First-principles data

PBEsol gives Cl at the (20-21)[1-210] symmetric tilt grain boundary in hcp Ru (one solute atom per 0.72 nm²) (remark: the same calculation in r2SCAN missed its lab check) a solute segregation energy to the lowest-energy site from a substitutional site in bulk Ru (negative if bound) of -1.44 eV.
HSE06 gives a V_Zn-Al_Zn pair in zinc selenide (ZnSe) (energetically preferred configuration in each charge state) (remark: not checked against measurements) a lowest eigenvalue of the elastic dipole tensor in charge state 0 (positive for lattice expansion) of -5.4 eV, an intermediate principal elastic dipole component, charge 0 (sign convention: positive = expansive) of -2.3 eV and an elastic dipole tensor, max. principal value (q = 0, > 0 for expansion) of -1.4 eV.
PBEsol on r2SCAN+rVV10 geometries gives a slab model of the orthorhombic Pca21 ZrO2 (011) surface (free-standing, 8 cation layers) (c-axis polarization, NH-for-O substitution on both sides of the slab (3 per side, cell area 38 Å²)) (remark: not checked against measurements; includes the effect of the field from its faces' net charge; the bare film is only metastable) a substitution energy relative to the clean slab, per O replaced by NH, with NH3 as reactant and H2O as by-product (negative if exothermic) of 0.904 eV.
rev-vdW-DF2 predicts that the reaction Ni(Me-amd)2(g) + Al(CH3)3(g) → NiAl(s) + CH3NC(CH3)NCH2(g) + CH3CHNCH3(g) + 3/2 C2H4(g) + HCN(g) + 5/2 H2(g) (Me-amd: N,N'-dimethylacetamidinate) (remark: this method missed its lab check, putting depositions too far uphill) has an electronic contribution to the reaction energy of 2.58 eV, a thermodynamic driving force as ΔG of reaction at 200 °C, each gas at 1 bar of -1.10 eV, a thermodynamic driving force as ΔG of reaction at 300 °C, each gas at 1 bar of -1.74 eV and a thermodynamic driving force as ΔG of reaction at 400 °C, each gas at 1 bar of -2.37 eV.
LAK on r2SCAN geometries predicts that an O atom (bonded to 3 Ga at 1.88 to 1.90 Å) in a-GaZnO (Ga:Zn = 2:1) (pristine structure from quench run 4) (remark: such values missed their lab check; a learned potential made the glass) has a ¹⁷O NMR quadrupolar coupling parameter C_Q of 5.58 MHz.
r2SCAN+rVV10 gives a gain peak (mostly the antisymmetric N-H stretch of weakly hydrogen-bonded NH2 bonded to Hf and Si) in the infrared difference spectrum (after less before, reacting groups only, field normal to the surface, 20 cm-1 line width) of the step N-H* + HfCl4 → N-HfCl3* + HCl on SiO2(101) (α-cristobalite, 4.9 NH2/nm²) (computational cell 1.6 nm² in area) (remark: such values missed their lab check in r2SCAN+rVV10; one of several forms of this termination; the product may have lower forms) a harmonic normal-mode frequency of 3476 cm⁻¹.
r2SCAN-D4//ωB97X-D3(BJ) gives the reactant complex of the gas-phase ligand exchange MoH2Cl2 + SiH4 → MoH3Cl + SiH3Cl (triplet) (remark: not checked against measurements) an enthalpy minus the summed enthalpies of the isolated reactants, all at 298 K of -32.8 kJ/mol.
binary-encounter-Bethe (BEB) theory on G0W0 levels//ωB97X-D3(BJ) gives gaseous Si(NHtBu) (name: (tert-butylamido)silicon) (remark: not checked against measurements) an E(σ_max) for electron-impact ionization of 67 eV.
r2SCAN+rVV10 on rescaled rev-vdW-DF2 geometries predicts that a layer of atomic N on the Si-terminated tetragonal WSi2(112) surface (9.7 at./nm² of N) (remark: the same calculation in rev-vdW-DF2 missed its lab check on pure metals; the layer reconstructs the surface, and other reconstructions may be lower; metastable, as a structure with one of the layer's atoms under the surface lies lower) has a mean adsorption energy per adsorbed N atom with respect to gaseous NH3 minus 3/2 H2, negative = exothermic of 0.07 eV.
PBEsol ΔSCF on r2SCAN+rVV10 geometries predicts that a Mo atom (in ClMoO2; bonded to 2 O and Cl, and to O of the surface) of reacted MoO2Cl2 (split into ClMoO2 (on O and Y) and Cl (on Y)) on fluorinated bixbyite Y2O3(111) with a bridging fluorine density of 3.1 × 10¹⁴ cm⁻² (surface concentration Γ = 0.52 nm⁻²) (remark: not checked against measurements; other products may be lower; less sure, as electrons probably drifted into a level that the hole pulls down; less sure for a transition metal in a compound) has a Mo 3d5/2 binding energy shift with respect to Mo bound to 2 O and 2 Cl atoms in gaseous MoO2Cl2 of -2.21 eV.
r2SCAN on r2SCAN+rVV10 geometries predicts that a surface Zn atom (bonded to 4 O; 1.3 Å below the adsorbate-free surface's top heavy atom) beside intact adsorbed SiH4 on hydroxylated (0001) surface of wurtzite ZnO with 5.6 bridging OH groups per nm² (surface concentration Γ = 0.92 nm⁻²) (remark: the slab has an unscreened polarization field; at best metastable, as a reacted form is lower; a bond of the surface opens) has a Zn Bader charge (ground state) of 1.29 e and a Zn Bader charge (core-hole state, incl. hole charge) of 1.88 e.
TASK on r2SCAN geometries gives AlAs (F-43m) with Zn on 6.25% of the Al sites (1.4×10²¹ cm⁻³) (periodic array of neutral dopants, at the undoped r2SCAN lattice, no spin-orbit coupling) (remark: not checked against measurements) a doping-induced shift of the lowest sublevel of the split valence band edge of -0.619 eV, a VBM spectral weight (lowest split component) of 7 %, a shift of the second-lowest VBM sublevel (doped − undoped) of 0.191 eV and a spectral weight carried by the second-lowest component of the split valence band maximum of 91 %.